{"compound": "amorphous InGaZnO₄ with a low mass density of 5.53 g cm⁻³", "system": "O atom (bonded to 1 Ga and 2 Zn at 1.83 to 1.98 Å), quenched structure 3, no defects", "method": "r²SCAN with semicore states", "remark": "such values missed their lab check; a learned potential made the glass", "electric quadrupole coupling constant C_Q of the O-17 nucleus [MHz]": -4.52}
{"compound": "amorphous SiO2 with 4.1 OH per nm²", "system": "O atom (in C4H11O3Si; bonded to H and Si; donating an H bond to O) of the adsorbed product of the step O-Si(OEt)3* + H2O → O-Si(OH)(OEt)2* + EtOH (earlier: Si(OEt)4 binds at O-H and loses OEt as EtOH), coverage 0.69 per nm²", "method": "HSE06 ΔSCF on r²SCAN+rVV10 geometries", "remark": "not checked against measurements; one small patch, and a learned potential made the glass; the surface is metastable, as it has a lower form; the product may have lower forms", "O 1s binding energy shift relative to O bonded to 2 H in gas-phase H₂O [eV]": -1.94}
{"compound": "intermediate in the aqueous cleavage of the Ga-P bond of Ga(OH)2(H2O)-PH2 (a cluster model of GaP) by water", "system": "1 further explicit water, in pure water, hydrolysis; at this point: with the bond whole and no new group other than water on the metal", "method": "B3LYP-D4/C-PCM", "distance between the central Ga and the leaving P [Å]": 2.451}
{"compound": "aqueous conversion of [Ga(C4H5NO4)(H2O)3]⁺ (octahedral, singlet, ligand bound by 1 amine N and 2 carboxyl O) to [Ga(C4H6NO4)(OH)(H2O)3]⁺ (octahedral, singlet, ligand bound by 1 amine N and 1 carboxyl O, protonated at carboxyl O)", "system": "balanced by liquid water; ligand, in any protonation state: iminodiacetate", "method": "PBE0-D3(BJ)/SMD//B3LYP-D4 with no outer waters", "remark": "not checked against measurements", "standard Gibbs energy change at 25 °C [kJ/mol]": 41.3}
{"compound": "N_S in free-standing puckered monolayer SnS", "method": "r²SCAN+rVV10", "charge state with the lowest formation energy at midgap EF [e]": -1}
{"compound": "clean NiSi(010) (Pnma setting, b the shortest axis)", "system": "Mg atom (in C5H5Mg; bonded to 5 C, and to 2 Ni of the surface) of reacted MgCp2 (split into C5H5Mg (on Ni) and C5H5 (on Ni and Si)), adsorption density 0.89 nm⁻²", "method": "PBEsol ΔSCF on r²SCAN+rVV10 geometries", "remark": "its lab check passed, but had no case like this; the thin slab distorts; the surface is metastable, as it has a lower form; its calibration, in a metal, may not carry over; other products may be lower", "BE(Mg 2p3/2) relative to the Fermi edge with single-line experimental calibration [eV]": 49.99}
{"compound": "BuSH adsorbed on amorphous Si2N2O with 1.7 NH2, 3.4 OH and 3.4 NH per nm²", "system": "coverage 0.85 per nm², intact", "method": "r²SCAN+rVV10", "remark": "one small patch, and a learned potential made the glass; the surface is metastable, as it has a lower form", "closest H···N hydrogen-bonding contact, adsorbate S-H as donor [Å]": 2.12, "largest change in S–H bond distance upon adsorption [Å]": 0.015}
{"compound": "a-In-Zn-O (cation ratio In:Zn = 1:3)", "system": "In atom (bonded to 5 O; 3.28 Å from the defect) at an O vacancy holding two H (charge +2; as one H on metal and a hydroxyl; the missing O was bonded to 3 In and 1 Zn; nearest metals Zn at 2.1 Å, In at 2.1 Å, In at 2.2 Å, In at 2.7 Å and Zn at 2.8 Å)", "method": "r²SCAN", "remark": "such values missed their lab check, which had only other elements; a learned potential made the glass", "¹¹⁵In NMR quadrupolar coupling parameter C_Q [MHz]": 203, "electric field gradient asymmetry parameter": 0.77}
{"compound": "cation-codoped polar orthorhombic Hf₀.₅Zr₀.₅O₂ containing Ba (6.25% of cation sites) and Ta (12.5% of cation sites)", "system": "σ = 0, Hf₁₃Zr₁₃Ta₄Ba₂O₆₄ SQS (one configuration), monodomain, direction 1 = longest axis, direction 3 = +P defined from the fluorite structure", "method": "HSE", "remark": "not checked against measurements", "elastic constant C11 [GPa]": 228, "elastic constant C22 [GPa]": 339, "elastic constant C33 [GPa]": 311, "elastic constant C23 [GPa]": 98, "elastic constant C13 [GPa]": 46, "elastic constant C12 [GPa]": 83}
{"compound": "amorphous In-Zn oxide (In:Zn = 1:1)", "system": "In atom (bonded to 6 O; to 5 O without the defect; 2.61 Å from the defect) at interstitial H (charge -1; as a hydroxyl; nearest metals Zn at 2.2 Å, Zn at 2.4 Å, In at 2.6 Å, In at 2.6 Å and In at 2.7 Å)", "method": "r²SCAN", "remark": "such values missed their lab check, which had only other elements; a learned potential made the glass; metals trap two of the electrons, and in HSE06 such forms are almost never as stable as charge +1; includes a lasting rearrangement of the glass", "¹¹⁵In NMR quadrupolar coupling parameter C_Q [MHz]": -151, "electric field gradient asymmetry parameter": 0.82}
{"compound": "reaction SiH₂(OH)-Si(OH)₃ + HF₂⁻ (Si-Si cleavage, aqueous, Si cluster model)", "system": "3 added explicit waters, c(etchant) = 1 mol/L, along the associative path", "method": "PBE0-D3(BJ)/SMD//B3LYP-D4", "remark": "this method missed its lab check; B3LYP-D4 and ωB97M-V disagree, so the saddle may be misplaced", "Gibbs free energy of activation ΔG‡ at 25 °C for the greatest climb from the reactants or any previously reached minimum [kJ/mol]": 99.0, "common logarithm of the transition-state theory (TST) rate per bond per second in 1 molar etchant at 25 °C": -4.5}
{"compound": "interstitial oxygen in amorphous indium gallium zinc oxide (In:Ga:Zn = 1:2:1)", "system": "at a site where it rests at charge 0 as a peroxide ion, with O bonded to In at 2.14 Å, In at 2.20 Å, and O bonded to Zn at 2.01 Å, Zn at 2.21 Å, In at 2.25 Å", "method": "HISS", "remark": "a learned potential made the glass; not checked against measurements, and a related check on crystals missed; a single hole may be bound too weakly; one site in one model", "effective correlation energy U [eV]": -1.56}
{"compound": "the transition state of the gas-phase reaction RuCp2 + Si(CH3)(OSiH3)3 → Ru(CH3)Cp + Si(OSiH3)3(cyclo[CHCHCHCHCH])", "system": "singlet path; second reactant: a molecular model of a methyl; surface modeled: a low-k organosilicate", "method": "ωB97X-D3(BJ)", "remark": "another of the model's groups binds in the highest saddle, which may lie too low", "imaginary-mode wavenumber (magnitude) [1/cm]": 405, "bond length d_Ru–Si of the additional bond between the two reacting species [Å]": 2.93, "Ru-Si Mayer bond order (extra bond between the reactants)": 0.13, "bond length d_Ru–O of the additional bond between the two reacting species [Å]": 2.15, "Ru-O Mayer bond order (extra bond between the reactants)": 0.21, "net Hirshfeld charge on the first reactant moiety [e]": 0.28}
{"compound": "2H-tungsten(IV) selenide", "system": "lithium in an interstitial position (Liᵢ)", "method": "r²SCAN+rVV10 with HSE06 band edges + a hydrogenic model with r²SCAN's band mass", "remark": "a lower state may be missing", "(0/+) defect level above the top of the valence band [eV]": 1.45, "donor ionization energy (0/+) [eV]": 0.06}
{"compound": "a-Ga₂O₃", "system": "O atom (bonded to 3 Ga; 3.66 Å from the defect) at interstitial H (charge -1; as a hydroxyl; nearest metals Ga at 2.4 Å, Ga at 2.5 Å, Ga at 2.5 Å, Ga at 2.6 Å and Ga at 2.7 Å)", "method": "HSE06 on r²SCAN geometries", "remark": "such values missed their lab check; a learned potential made the glass; metals trap two of the electrons, and in HSE06 such forms are almost never as stable as charge +1; includes a lasting rearrangement of the glass", "electric quadrupole coupling constant C_Q of the O-17 nucleus [MHz]": 6.29}
{"compound": "amorphous In-Ga-Zn oxide (In:Ga:Zn = 4:2:3)", "system": "O atom (neighbours Ga at 1.81 Å (which has 3 O), In at 2.05 Å (6 O), In at 2.11 Å (5 O); 2.64 Å from the defect) at an O vacancy (charge +1; the missing O was bonded to 1 In, 1 Ga and 1 Zn; nearest metals Ga at 1.7 Å, Zn at 1.9 Å, In at 2.1 Å, In at 3.2 Å and Ga at 3.3 Å)", "method": "HSE06 on r²SCAN geometries", "remark": "a learned potential made the glass; this form is never the stable one in HSE06", "l = 0 component of the spin population in the atom's PAW augmentation sphere [electrons]": 0.005, "atomic p spin population (PAW sphere) [electrons]": 0.069}
{"compound": "bare TiN(100) slab", "system": "reaction MoOF4 → MoOF3* + F* at a full inhibitor layer of butanethiol (bound by BuSH → C4H9S* + ½ H2; 5.6 per nm²), 1.78 nm² supercell, gas pressure 10 Pa", "method": "transition-state theory on rev-vdW-DF2//r²SCAN+rVV10", "remark": "not checked against measurements; from a constrained structure, not a true saddle; other bonds change too; the inhibitors move aside, over an unknown barrier; the reference layer relaxed to a lower form; the top may be a constrained point on the way into the layer; with estimated vibrations", "log10(k_−1/s⁻¹) for the reverse step at 400 °C": -0.4, "log10 of the reactive uptake coefficient at 400 °C": -12.2}
{"compound": "HfO₂ in space group Pca2₁ (No. 29)", "system": "εxx = εyy = -3% referred to the polar phase's (111) plane, this phase's own lowest-energy orientation", "method": "HSE06 on r²SCAN+rVV10 geometries", "remark": "not checked against measurements", "shift of the highest occupied level from its position in the polar Pca2_1 film, using anion alignment [eV]": 0.00, "conduction-band offset relative to the polar Pca21 film (anion-aligned) [eV]": 0.00}
{"compound": "an isolated pair of neutral As and Cs atoms", "system": "lowest electronic state found, relative to the separate atoms", "method": "scalar-relativistic r²SCAN", "remark": "not checked against measurements", "two-body interaction energy at 0.3 Å separation [eV]": 10593.2, "two-body interaction energy at 0.35 Å separation [eV]": 7199.4, "two-body interaction energy at 0.4 Å separation [eV]": 5005.7, "two-body interaction energy at 0.45 Å separation [eV]": 3524.2, "two-body interaction energy at 0.5 Å separation [eV]": 2567.7, "two-body interaction energy at 0.6 Å separation [eV]": 1465.9}
{"compound": "HF₂⁻-induced splitting of Si(OH)₃-OSi(OH)₃ (SiO₂ model cluster) at its Si–O bond under aqueous conditions", "system": "no further explicit waters, etchant at 1 mol/L, associative path", "method": "ωB97M-V/C-PCM//B3LYP-D4", "remark": "this method missed its lab check; the change with temperature is unreliable; with so few waters the separated reactants lie too high, so the etchant seems too reactive", "common logarithm of the transition-state theory (TST) rate per bond per second in 1 molar etchant at 80 °C": 6.4}
{"compound": "a-InGaZnO (In:Ga:Zn = 1:1:4)", "system": "O atom (bonded to 1 In, 1 Ga and 1 Zn; to 1 In and 3 Zn without the defect; 2.09 Å from the defect) at an O vacancy (charge +2; the missing O was bonded to 1 Ga and 3 Zn; nearest metals Zn at 1.8 Å, Zn at 2.3 Å, Zn at 2.3 Å, Ga at 2.3 Å and Ga at 3.2 Å)", "method": "r²SCAN", "remark": "such values missed their lab check; a learned potential made the glass; includes a lasting rearrangement of the glass", "electric quadrupole coupling constant C_Q of the O-17 nucleus [MHz]": 3.51, "electric field gradient asymmetry parameter": 0.53}
{"compound": "SiMe3(NMe2) adsorbed on bare hexagonal La2O3(0001)", "system": "associative (non-dissociative) adsorption at 0.83 nm⁻²", "method": "HSE06-D3//r²SCAN+rVV10", "remark": "not checked against measurements", "adsorption energy E_ads (negative = exothermic) [eV]": -1.20}
{"compound": "Ir(111), with a quarter layer of O in fcc hollows (2×2)", "system": "S atom (bonded to H and C, and to Ir of the surface; donating an H bond to O) of intact adsorbed BuSH, coverage 0.98 per nm²", "method": "r²SCAN ΔSCF on r²SCAN+rVV10 geometries", "remark": "not checked against measurements", "core-level S 2p3/2 binding-energy shift (relative to S bonded to H and C in gaseous BuSH, after adding the adsorbate-free surface's work function) [eV]": 0.01, "initial-state part of the S 2p3/2 shift (relative to S bonded to H and C in gaseous BuSH, after adding the adsorbate-free surface's work function) [eV]": 2.87, "final-state (screening) part of the S 2p3/2 shift (relative to S bonded to H and C in gaseous BuSH, after adding the adsorbate-free surface's work function) [eV]": -2.86}
{"compound": "gaseous Mo(CO)2(CNMe)", "system": "name: dicarbonyl(methyl isocyanide)molybdenum", "method": "ωB97M-V//ωB97X-D3(BJ)", "remark": "not checked against measurements", "vertical EA [eV]": 0.59, "adiabatic electron affinity [eV]": 0.78, "anion vertical detachment energy [eV]": 0.94}
{"compound": "pair of neutral B and Sn atoms in vacuum", "system": "lowest electronic state identified", "method": "scalar-relativistic r²SCAN", "E(HOMO) at a distance of 0.4 Å [eV]": -6.93, "E(HOMO) at a distance of 0.45 Å [eV]": -6.72, "E(HOMO) at a distance of 0.5 Å [eV]": -5.99, "E(HOMO) at a distance of 0.6 Å [eV]": -5.92, "E(HOMO) at a distance of 0.7 Å [eV]": -6.14, "E(HOMO) at a distance of 0.8 Å [eV]": -6.38}
{"compound": "reaction MoCp(CO)3* → Mo(CO)3* + (Cp)* on Mo(110)", "method": "harmonic transition-state theory on rev-vdW-DF2", "remark": "this method missed its lab check on barriers; DFT didn't follow the whole path", "log10 of the forward rate coefficient in s⁻¹ at 200 °C": -13.7, "log10 of the forward rate coefficient in s⁻¹ at 300 °C": -9.1, "log10 of the forward rate coefficient in s⁻¹ at 400 °C": -5.8, "log10 of the reverse rate constant in s⁻¹ at 300 °C, per site at unit coverages": -7.2}
{"compound": "clean (10-10) surface of AlN", "system": "Cl atom (bonded to Al of the surface) of reacted SiCl4 (split into Cl3Si (on Al and N) and Cl (on Al)), adsorption density 1.08 nm⁻²", "method": "r²SCAN on r²SCAN+rVV10 geometries", "remark": "other products may be lower", "atoms-in-molecules (AIM) charge on Cl in the ground state [e]": -0.81, "final-state partial charge on Cl from Bader analysis, including the charge of the core hole [e]": -0.02, "Bader electron gain ΔN of the adsorbate in response to core ionization (overestimates the transferred charge)": 0.16}
{"compound": "[1-210] symmetric tilt grain boundary with (30-31) boundary plane in hcp Re", "method": "GGA-PBEsol", "remark": "the same calculation in r2SCAN missed its lab check; may depend on the cell's size", "GB energy [J/m^2]": 1.621}
{"compound": "the reaction CH2CHCHCH* + O* → CHCHCHCH* + OH* on Ru(0001)", "method": "harmonic transition-state theory on r²SCAN+rVV10//rev-vdW-DF2", "remark": "the same calculation in rev-vdW-DF2 missed its lab check on barriers", "log10 of the forward rate coefficient in s⁻¹ per surface site at 200 °C, for unit coverages of the reactants": -3.3, "log10 of the forward rate coefficient in s⁻¹ per surface site at 300 °C, for unit coverages of the reactants": -0.5, "log10 of the forward rate coefficient in s⁻¹ per surface site at 400 °C, for unit coverages of the reactants": 1.5, "log10 of the reverse rate constant in s⁻¹ at 300 °C, per site at unit coverages": 1.4}
{"compound": "titanium carbosilicide", "space_group": "P6₃/mmc", "system": "vacancy-mediated cobalt diffusion, substitutional on the Si site, paired with V_Si", "method": "HSE06 on r²SCAN geometries", "remark": "not checked against measurements; a lower path may be missing; a hybrid on so coarse a k-mesh is unreliable in a metal; activation energies built on it missed their lab check", "migration barrier within the (001) plane [eV]": 0.81}
{"compound": "Ba-doped SrTiO₃ perovskite (3 Ba replacing Sr per 4 f.u.)", "system": "lowest arrangement found, (111) film at 0% biaxial strain, space group Pm, pseudocubic axes a ≤ b ≤ c, single domain at 0 K and fixed strain", "method": "GGA-PBEsol", "remark": "the same calculation in r2SCAN+rVV10 missed its lab check; for one orientation of the dopants; seems to include a switch that may be irreversible; the cell is polar, so this may be a frozen ferroelectric's response; omits the quantum motion that keeps real SrTiO3 non-polar", "large-signal εr (E ⊥ film plane, ±1 MV/cm)": 186, "out-of-plane ΔP at 1 MV/cm (stiffer polarity) [μC cm⁻²]": 7.84, "energy-storage density W at 1 MV/cm normal to the film in the stiffer sense [J/cm³]": 3.93}
{"compound": "3-atom Au cluster on clean Si(100), p(2×2) asymmetric-dimer reconstruction", "method": "r²SCAN+rVV10", "remark": "this method missed its lab check; reactions weren't searched for, so a lower one may exist", "energy of the surface-bond-breaking configuration relative to the lowest-energy intact configuration [eV]": -0.07}